First-principles data

Task: estimate the HSE03 result for a Sc_Ti center in Heusler AlPd2Ti (substituted fraction x = 1/8).
Answer: density of states within about 0.4 eV of the Fermi level 0.551 states/eV per atom

Q: What does PBEsol give for Bi2RhY in P4/nmm?
A: The density of states within about 0.4 eV of the Fermi level is 0.641 states/eV per atom.

Task: estimate the optPBE-vdW result for a neutral Zr-on-In antisite (site 1 of 2) in Zr3In in P63/mmc (32-atom cell) (remark: doubtful: the average over energy may be far from the value at the Fermi level itself, and can even change the other way).
Answer: density of states within about 0.4 eV of the Fermi level 1.056 states/eV per atom

Task: estimate the PBEsol result for a neutral Ar interstitial in Ti10Al3Sb3 in P-62m (32-atom cell).
Answer: density of states within about 0.4 eV of the Fermi level 0.787 states/eV per atom

Q: What does LDA give for a neutral Nb_Al center in AlCr3Nb2 in R-3m (24-atom host supercell)?
A: The density of states within about 0.4 eV of the Fermi level is 0.743 states/eV per atom.

Q: What does rev-vdW-DF2 give for a Zr_Ta center in 1T-TaS2 in P-3m1 (11.1% Zr-doped)?
A: The density of states within about 0.4 eV of the Fermi level is 0.451 states/eV per atom.

Task: estimate the PBEsol result for Ba7SrPd2Au6 in Fmm2.
Answer: density of states within about 0.4 eV of the Fermi level 0.625 states/eV per atom and energy of mixing from Sr4PdAu3 and Ba4PdAu3 in the Pmm2 structure 2.502 meV/atom

Task: estimate the r²SCAN result for Cd substituting for Al (13-fold site) in Co3CuAl4 in P4/mmm (1 in 16).
Answer: density of states within about 0.4 eV of the Fermi level 0.364 states/eV per atom

Task: estimate the PBEsol result for Sn substituting for Ti in D019 Ti3In in P63/mmc (1 in 18).
Answer: density of states within about 0.4 eV of the Fermi level 1.214 states/eV per atom

Task: estimate the rev-vdW-DF2 result for TiBrI2 in Amm2.
Answer: density of states within about 0.4 eV of the Fermi level 0.869 states/eV per atom

Task: estimate the HSE12 result for a neutral Cu vacancy in PtPd6Cu in P4/mmm (32-atom cell).
Answer: density of states within about 0.4 eV of the Fermi level 0.867 states/eV per atom

Q: What does r²SCAN give for Ga3Al3Ag8 in Pm?
A: The density of states within about 0.4 eV of the Fermi level is 0.273 states/eV per atom and the energy of mixing from Ag4Al3 and Ag4Ga3 in the R3m structure is 3.454 meV/atom.